{"formula": "rhombohedral perovskite lanthanum aluminate", "case": "gap: HSE06, wavelength: 589, thickness: 500", "xc": "r²SCAN with independent particles and HSE06's gap, at long wavelengths", "static refractive index in the independent-particle approximation": 2.02, "long-wavelength birefringence in the independent-particle approximation": 0.012, "expt.": "refractive index 2 (single crystal, at 611 nm)"}